| crystal | system | theory | ground-state QTAIM charge of O [e] | final-state Bader charge of O, including the core-hole charge [e] |
|---|---|---|---|---|
| hydroxylated m-HfO₂(-111) slab with 2.3 singly coordinated and 2.3 bridge-bonded OH groups per nm² of surface | surface O atom (bonded to H and Hf, and to B of the adsorbate; 0.1 Å above the adsorbate-free surface's top heavy atom) beside intact adsorbed BMe3, adsorbate coverage of 0.76 per nm² | r2SCAN on r2SCAN+rVV10 geometries | -1.37 | -1.03 |